DFT results

With DFT-r2SCAN, we obtain for tetragonal Sr2Zn3As2O2 in I4/mmm, no. 139 (remark: has imaginary modes) a phonon ω_min (imaginary modes negative) of -94 cm⁻¹, an ω_max of 563 cm⁻¹ and a highest LO phonon frequency at Γ of 491 cm⁻¹.
Calculations on monoclinic ordered Ba0.5Ca2.5As2 in C2/m, no. 12 with r²SCAN+rVV10 (remark: has imaginary modes) yield a phonon ω_min (imaginary modes negative) of -45 cm⁻¹, an ω_max of 259 cm⁻¹ and a highest LO phonon frequency at Γ of 259 cm⁻¹.
With DFT-r2SCAN, we obtain for rhombohedral LaY3Al4O12 in R32, no. 155 (remark: has imaginary modes) a phonon ω_min (imaginary modes negative) of -38 cm⁻¹, an ω_max of 775 cm⁻¹ and a highest LO phonon frequency at Γ of 775 cm⁻¹.
With r²SCAN+rVV10, we obtain for monoclinic barium zirconium sulfide in Cc, no. 9 (remark: has imaginary modes) a phonon ω_min (imaginary modes negative) of -30 cm⁻¹ and an ω_max of 372 cm⁻¹.
Calculations on monoclinic K2BeI4 in P2_1/m, no. 11 with r²SCAN+rVV10 (remark: has imaginary modes) yield a phonon ω_min (imaginary modes negative) of -16 cm⁻¹, an ω_max of 448 cm⁻¹ and a highest LO phonon frequency at Γ of 448 cm⁻¹.
With DFT-r2SCAN, we obtain for BiGa2AlO6 in C2/c (remark: has imaginary modes) a phonon ω_min (imaginary modes negative) of -22 cm⁻¹, an ω_max of 937 cm⁻¹ and a highest LO phonon frequency at Γ of 937 cm⁻¹.
With DFT-r2SCAN, we obtain for orthorhombic BaSrLaNbO6 in P222, no. 16 (remark: has imaginary modes) a phonon ω_min (imaginary modes negative) of -87 cm⁻¹ and an ω_max of 765 cm⁻¹.
Calculations on tetragonal La2Ag2Ti3O10 in I4/mmm, no. 139 with DFT-r2SCAN (remark: has imaginary modes) yield a phonon ω_min (imaginary modes negative) of -197 cm⁻¹ and an ω_max of 881 cm⁻¹.
Calculations on Y2IrO6 in P42/mnm with DFT-r2SCAN (remark: has imaginary modes) yield a phonon ω_min (imaginary modes negative) of -41 cm⁻¹ and an ω_max of 765 cm⁻¹.
With r²SCAN+U, we obtain for monoclinic Ba5Cr5O14 in C2/m, no. 12 (remark: has imaginary modes) a phonon ω_min (imaginary modes negative) of -29 cm⁻¹.
Calculations on orthorhombic CaYAgSe2S in Cmcm, no. 63 with DFT-r2SCAN (remark: has imaginary modes) yield a phonon ω_min (imaginary modes negative) of -10 cm⁻¹, an ω_max of 296 cm⁻¹ and a highest LO phonon frequency at Γ of 289 cm⁻¹.
With DFT-r2SCAN, we obtain for orthorhombic AgMnTiS4 in Imma, no. 74 (remark: has imaginary modes) a phonon ω_min (imaginary modes negative) of -30 cm⁻¹.
With DFT-r2SCAN, we obtain for rhombohedral SrBiO3 in R-3, no. 148 (remark: has imaginary modes) a phonon ω_min (imaginary modes negative) of -22 cm⁻¹, an ω_max of 585 cm⁻¹ and a highest LO phonon frequency at Γ of 557 cm⁻¹.
With r²SCAN+rVV10, we obtain for LaInSe2 in Amm2 (remark: has imaginary modes) a phonon ω_min (imaginary modes negative) of -20 cm⁻¹, an ω_max of 217 cm⁻¹ and a highest LO phonon frequency at Γ of 214 cm⁻¹.
Calculations on monoclinic strontium selenite in P2_1/m, no. 11 with DFT-r2SCAN (remark: has imaginary modes) yield a phonon ω_min (imaginary modes negative) of -41 cm⁻¹, an ω_max of 823 cm⁻¹ and a highest LO phonon frequency at Γ of 823 cm⁻¹.
With DFT-r2SCAN, we obtain for monoclinic Mg2AsPO7 in Cm, no. 8 (remark: has imaginary modes) a phonon ω_min (imaginary modes negative) of -32 cm⁻¹, an ω_max of 1162 cm⁻¹ and a highest LO phonon frequency at Γ of 1162 cm⁻¹.
With DFT-r2SCAN, we obtain for tetragonal LaPt2Si2 in P4/nmm, no. 129 (remark: has imaginary modes) a phonon ω_min (imaginary modes negative) of -35 cm⁻¹ and an ω_max of 351 cm⁻¹.
Calculations on monoclinic cobalt(III) fluoride in C2/c, no. 15 with r²SCAN+U (remark: has imaginary modes) yield a phonon ω_min (imaginary modes negative) of -44 cm⁻¹, an ω_max of 661 cm⁻¹ and a highest LO phonon frequency at Γ of 661 cm⁻¹.
With DFT-r2SCAN, we obtain for rhombohedral BaIn2As2O7 in R32, no. 155 (remark: has imaginary modes) a phonon ω_min (imaginary modes negative) of -64 cm⁻¹, an ω_max of 893 cm⁻¹ and a highest LO phonon frequency at Γ of 893 cm⁻¹.
Calculations on tetragonal La2Ti2O5S2 in I4/mmm, no. 139 with DFT-r2SCAN (remark: has imaginary modes) yield a phonon ω_min (imaginary modes negative) of -91 cm⁻¹, an ω_max of 1025 cm⁻¹ and a highest LO phonon frequency at Γ of 1025 cm⁻¹.
Calculations on tetragonal CsCuF4 in I4/mcm, no. 140 with DFT-r2SCAN (remark: has imaginary modes) yield a phonon ω_min (imaginary modes negative) of -50 cm⁻¹, an ω_max of 711 cm⁻¹ and a highest LO phonon frequency at Γ of 711 cm⁻¹.
Calculations on orthorhombic MgAlTiS4 in Imma, no. 74 with DFT-r2SCAN (remark: has imaginary modes) yield a phonon ω_min (imaginary modes negative) of -88 cm⁻¹.
With DFT-r2SCAN, we obtain for monoclinic Sr2ScIrO6 in C2/m, no. 12 (remark: has imaginary modes) a phonon ω_min (imaginary modes negative) of -42 cm⁻¹.
Calculations on rhombohedral CaPdF6 in R-3m, no. 166 with DFT-r2SCAN (remark: has imaginary modes) yield a phonon ω_min (imaginary modes negative) of -78 cm⁻¹, an ω_max of 676 cm⁻¹ and a highest LO phonon frequency at Γ of 653 cm⁻¹.